Formula, Symmetry, Case, Functional, Remark, Result
ordered Hf0.6Ti0.4S2, -, "substitutional Cl impurity at the S site (ClS) (site 3 of 5) in a sheet, 1 in 20", r²SCAN, doubtful, calculated widest DOS gap near the Fermi level EF 0.913 eV
rubidium strontium cadmium arsenide (Rb2SrCdAs2), #115, "substitutional In impurity at the Cd site (InCd), 1 in 4", SOGGA, doubtful: it includes the strain energy of another functional's geometry, substitution energy E_sub 0.29 eV
indium gallium aluminum nitride (In3GaAl3N7), #160, "neutral In vacancy (VIn) (site 3 of 3), 42-atom cell", LDA, "doubtful: the moment doesn't fit the electron count, so bands are partly filled on this k-mesh", total magnetic moment per cell 2.119 μ_B; largest local spin magnetic moment μ_spin 0.759 μ_B
Cr3Si4, I4/mmm, "Ga substituting for Si (next to 6 Cr and 4 Si), 1 in 20", HSE06, -, average DOS within approximately ±0.4 eV of the Fermi level 0.209 states/eV per atom
Sr-Au-In compound SrAu2In, #166, "substitutional Ge impurity at the In site (GeIn), 1 in 8", r2SCAN+SOC, -, average DOS within approximately ±0.4 eV of the Fermi level 0.443 states/eV per atom
Co2MoTi3Si2Ge, #6, -, r2SCAN+rVV10, -, ΔHf -0.69 eV atom⁻¹
Ir2W2PO9, Pm, middle pair, HSE06, doubtful: it includes the strain energy of another functional's geometry, E_int of the pair (< 0 for attraction) -1.083 eV
Yb-Pd-Pt compound Yb2PdPt5, #139, -, r²SCAN, -, "average DOS within approximately ±0.4 eV of the Fermi level 4.198 states/eV per atom; Voigt–Reuss–Hill shear modulus 64.84 GPa; aggregate Young's modulus Y (VRH) 172.9 GPa; energy of mixing ΔE_mix (reference states: YbPt3 and YbPd3, both in space group Pm-3m) -7.370 meV atom⁻¹; Poisson's ratio (Voigt–Reuss–Hill average) 0.334; longitudinal wave velocity of the polycrystalline aggregate 3.845 km s⁻¹"
Co-Pt-Ni compound Co3PtNi2, #141, "(001)-oriented surface, 10.5 Å film", PBEsol, -, calculated electronic band gap 0.00 eV
In6NP3As2, #8, "neutral antisite N on the P sublattice (NP) (site 2 of 3), 36-atom cell, from the pure elements", PBEsol, -, E_form 1.21 eV
calcium ruthenium cobalt silicide (CaRuCoSi2), #119, "substitutional Pt impurity at the Co site (PtCo), 1 in 5", SevenNet-0 (machine-learned potential), -, substitution energy E_sub -1.07 eV
InGaP2, Cmmm, -, HSE06, -, cell volume per atom 24.1 Å³ per atom
Mg-Zn-Al compound Mg3Zn8Al, #160, "substitutional Sn impurity at the Al site (SnAl), 1 in 4", SCAN+rVV10, doubtful: it includes the strain energy of another functional's geometry, substitution energy E_sub 0.49 eV
AlB2-type ScB2, #191, "substitutional Ga impurity at the Sc site (GaSc), 12.5% Ga", r2SCAN+D3(BJ), -, average DOS within approximately ±0.4 eV of the Fermi level 0.271 states/eV per atom
Co-Pd-Ni compound Co2PdNi, #187, "(11-20)-oriented surface, 3.8 Å film", HSE06, "doubtful: the cells may be in different spin or electronic states, so their differences needn't come from the stated change", net magnetic moment μ 1.36 Bohr magnetons per atom
strontium tin sulfide (SrSnS2), #8, -, MS2, doubtful: it includes the strain energy of another functional's geometry, ΔHf -1.38 eV atom⁻¹
Ag3TeSe3Br, #160, "substitutional Bi impurity at the Se site (BiSe), 1 in 12", HSEsol, -, calculated widest DOS gap near the Fermi level EF 1.023 eV; calculated energy gap between occupied and unoccupied states 1.023 eV; total magnetic moment per cell 1 μ_B; largest local spin magnetic moment μ_spin 0.340 μ_B
scandium indium aluminum nitride (ScIn2Al2N5), #8, -, r²SCAN, -, average electron effective mass 0.28 m_e
strontium gold aluminum germanide (Sr2Au4Al3Ge), #115, -, PBEsol, -, average DOS within approximately ±0.4 eV of the Fermi level 0.416 states/eV per atom
ordered AuBr0.5I0.5, #67, "substitutional Zn impurity at the Au site (ZnAu) (6-fold site), 1 in 16", r2SCAN+D3(BJ), -, a-axis lattice constant 5.926 Å; lattice constant b 6.301 Å; c-axis length 13.04 Å; ΔV_atom/V_atom 1.528 %
Al5As3Se3, Pm, "neutral Al vacancy (next to 4 As), 33-atom cell, from the pure elements", SevenNet-l3i5 (machine-learned potential), -, E_form 2.33 eV
LaSnSe, P4/nmm, "(100) surface, 8.4 Å film", PBEsol, -, E_surf 0.93 J/m2
CuGeSiP3, #8, -, PET-OMAD-S (machine-learned potential), -, cell volume per atom 18.3 Å³ per atom
Pd3Te4, C2/m, "Se substituting for Te (4-fold site), 1 in 16", MACE-MPA-0 (machine-learned potential), -, substitution energy E_sub 0.17 eV